compound, case, method, remark, mean distance from germanium to the coordinated chlorine atoms [angstrom], d_avg(Ge–OH₂) [angstrom], number of solute–H···OH₂ hydrogen bonds to the outer waters, number of HOH···solute hydrogen bonds from the outer waters
aqueous [GeCl5(H2O)]⁻, "octahedral, singlet", B3LYP-D4/C-PCM with 12 explicit outer waters, -, 2.321, 1.998, 2, 5
neutral complex [GeCl4(H2O)] in water, "singlet, trigonal-bipyramidal structure", B3LYP-D4/C-PCM with 12 explicit outer waters, a species often fell apart among outer waters, 2.220, 1.984, 2, 1